Computed values

Formula, Case, Method, Remark, Result
"hydroxylated wurtzite ZnO(0001), with 5.6 bridging OH per nm²", "reaction O-H* + SnMe4 → O-SnMe3* + CH4 (first ligand exchange), 1.08 nm² cell", RPBE//r2SCAN+rVV10, r2SCAN+rVV10 missed its lab check on barriers; the polar slab has an unscreened field, "forward barrier, highest climb from a minimum to a saddle point 1.12 eV; reverse reaction barrier, largest minimum-to-saddle-point rise 1.51 eV"
an N vacancy with added H near the interface of SiO2 on the polar faces of GaN, "5.9 Å into the GaN from interface 2, the N face, (000-1), of GaN against SiO2", HSE06, one site in one model; one charge is only metastable; the passivant doesn't stay bonded at the defect; an unsure charge correction; its depth differs with its charge; this method missed its lab check, "ε(+3/+2) − E_VBM, GaN -0.11 eV"